When the etch step COF2(g) → COF (near the surface, with no covalent bond to it) + F (on 3 Mo) (COF2 breaking its C-F bond) on ML MoS₂ with 1/16 of its upper-layer S sites vacant (1.40 nm² cell) is calculated with HSE06-D3(BJ)//r2SCAN+rVV10 (remark: not checked against measurements; its electronic state is in doubt), the E_act (adsorbed reactants → TS) is 2.07 eV, the transition-state energy minus the sum of the isolated reactant energies is 1.80 eV, the back-reaction barrier is 0.50 eV and the overall activation barrier ΔE‡ (largest uphill difference between any state and a subsequent one) is 2.07 eV. When w-ZnO:Cd with Cd at 25% of cation sites ((0001) film at -3% biaxial strain, one quasi-random Zn36Cd12O48 cell) is calculated with LDA (remark: the same calculation in HSE06 missed its lab check), the calculated energy gap (counting any defect levels) is 0.30 eV. We ran r2SCAN on the 17 O atoms (those within 4 Å of the defect) at an O vacancy with one H 3.4 Å away (charge -1; as H on metal; the missing O was bonded to 2 In, 1 Ga and 1 Zn; the metals nearest to the vacant site are In at 1.9 Å, In at 1.9 Å, In at 2.5 Å, Zn at 2.5 Å and Ga at 3.3 Å) in amorphous In-Ga-Zn oxide (In:Ga:Zn = 3:1:1) (remark: not checked against measurements; a learned potential made the glass; metals trap two of the electrons, and in HSE06 such forms are almost never as stable as charge +1; without the cell's charged background, about 0.2 eV higher per unit of positive charge) and found that its average defect-induced change in the initial-state O 1s binding energy of the same atoms is -0.08 eV. We ran HSE06-D3(BJ)//r2SCAN+rVV10 with a ωB97M-V cluster correction on the reaction Si-O-H* + Sn(NMe2)4 → Si-O-Sn(NMe2)3* + HNMe2 (next cycle's ligand exchange; following O-H* + SiCl4 → O-SiCl3* + HCl and then O-SiCl3* + H2O → O-SiCl2(OH)* + HCl and then O-SiCl2(OH)* + H2O → O-SiCl(OH)2* + HCl and then O-SiCl(OH)2* + H2O → O-Si(OH)3* + HCl; the grafted Si is bonded to one O of the surface) on OH-terminated α-cristobalite SiO₂(101) with 4.9 OH nm⁻² as single silanols (1.63 nm² cell) (remark: not checked against measurements) and found that its energy of adsorption of the unreacted species (exothermic taken as negative) is -1.48 eV, its E(separated products) − E(separated reactants) is -1.23 eV, its reaction energy ΔE from non-interacting reactants to adsorbed products, desorption not included is -1.99 eV and its gaseous product desorption energy is 0.76 eV. When a C atom (bonded to H and 2 O) of intact adsorbed HCOOH on chlorinated rutile TiO2(110), with 2.6 terminal Cl and 2.6 bridging Cl per nm² (coverage 0.87 per nm²) is calculated with r2SCAN on r2SCAN+rVV10 geometries (remark: less sure, as electrons probably drifted into a level that the hole pulls down), the Bader atomic charge q(C) in the core-hole final state, hole charge counted is 0.55 e and the core-hole-induced increase in the adsorbate's Bader electron count (overestimates CT) is 0.32. When an O atom (of a hydroxyl; neighbours Ga at 1.81 Å (which has 4 O), Zn at 1.98 Å (4 O); H at 0.966 Å; 0.97 Å from the defect) at interstitial H (charge +1; as a hydroxyl; nearest metals Ga at 2.4 Å, Zn at 2.6 Å, Ga at 3.2 Å, In at 3.2 Å and Ga at 3.4 Å) in amorphous InGaZnO₄ with a low mass density of 4.75 g cm⁻³ (1 eV broadening, energy scale calibrated to ZnO's measured peak) is calculated with r2SCAN with a full core hole (remark: not checked against measurements; a learned potential made the glass; includes a lasting rearrangement of the glass), the X-ray absorption cross-section σ at O K-edge peak 1 of 2 is 1.50 Mb and the O K-edge absorption cross section at the 2nd of 2 peaks is 0.57 Mb. When the decomposition of surface-bound IrCl(CO)₃ to surface-bound Ir(CO)₃ and Cl on Ir(111) already carrying 6.8 Cl adatoms per nm² (1.03 nm² cell) is calculated with optB88-vdW//rev-vdW-DF2 (remark: the same calculation in rev-vdW-DF2 missed its lab check on clean surfaces' barriers; the barrier may be too high, as the path starts above the reactants' lowest state; the saddle has no imaginary mode on a rigid slab), the intrinsic activation energy of the surface step, from the adsorbed reactant is 0.63 eV, the E_TS − E(gas-phase reactant) is -1.09 eV and the change in apparent activation energy relative to the clean surface, both measured from the gas phase is 2.00 eV. We ran HISS on an O vacancy carrying 2 added H near the interface of an Al₂O₃ layer on Ga-terminated GaAs(001) (0.1 Å into the amorphous Al2O3 from interface 1, the upper cation-terminated (001) face of GaAs against Al2O3) (remark: one site in one model; includes a wider rearrangement of the stack; the same calculation in HSE06 missed its lab check) and found that its E_t − E_v (+2/0), GaAs is 1.07 eV and its E_t − E_v (0/-2), GaAs is 1.53 eV.